ordered Cs0.5K0.25Rb0.25CaSb in I4mm, no. 107, -0.5% uniaxial strain along [100] | PBEsol | lowest optical phonon at the zone centre (negative if imaginary) 37.11 cm⁻¹ | mean electronic relative permittivity 6.334 | long-wavelength refractive index (mean over directions) 2.517